Calculated properties

formula & system & theory & remark & thermodynamic transition level ε(+1/0) relative to the 4H-SiC valence band maximum [eV] \\
\hline
Si vacancy with N in place of C beside it near the interface of SiO2 on the polar faces of 4H-SiC & 3.2 Å into the 4H-SiC from interface 1, the Si face, (0001), of 4H-SiC against SiO2 & HSE06 & one site in one model; a metastable level; the defect moves or rebonds away from this site; includes a wider rearrangement of the stack; its rebonding leaves an atom further out short of a bond; a broken-symmetry spin state; this method missed its lab check & 0.08 \\